DFT results

PBEsol+SOC run on Co2PtCu8 (C2/m) finished: total magnetic moment per atom = 0.29 μB per atom
DFT (LDA) run on VHf2SeS5 (Cm), at 3 GPa finished: total magnetic moment per atom = 0.12 μB per atom
AM05 run on Ru4Co2PdNi (Amm2) finished: total magnetic moment per atom = 0.43 μB per atom
WC run on Fe3AlSn2 (P6/mmm) finished: total magnetic moment per atom = 0.82 μB per atom
vdW-DF2 run on Rb3RhO4 (I4/mmm) finished: total magnetic moment per atom = 0.25 μB per atom
N12 run on CoNi3 (P-6m2), +0.5% biaxial strain in the (0001) plane finished: total magnetic moment per atom = 0.83 μB per atom [experiment: unstrained Co0.25Ni0.75 (alloy, fcc, Fm-3m): saturation moment per atom = 0.876 μB (298 K)]
DFT-PBEsol run on LaFeO3 (R-3c), spins 90° spiral finished: total magnetic moment per atom = 0.00 μB per atom [experiment: LaFeO3 (orthorhombic perovskite, Pnma): saturation moment per atom = 0.0088 μB (single crystal, in a saturating field, weak ferromagnetic moment of canted antiferromagnet)]
r2SCAN+rVV10 run on NiGeO3 (R32), R32 order with 88% unlike pairs (remark: not the ground state) finished: total magnetic moment per atom = 0.40 μB per atom
DFT (LDA) run on FeSn5 (I4/mcm) finished: total magnetic moment per atom = 0.32 μB per atom
DFT-PBEsol run on NiCrF5 (C2/c) finished: total magnetic moment per atom = 0.70 μB per atom
hybrid DFT (HSE06) run on Mn2Fe3Pt2Ni (Pmm2), at 9 GPa (remark: not the ground state; doubtful: it relaxed to a cell whose proportions differ from the given one's by over 8%) finished: total magnetic moment per atom = 2.46 μB per atom
rev-vdW-DF2 run on Ta2MnS2Se4 (P3m1) finished: total magnetic moment per atom = 0.27 μB per atom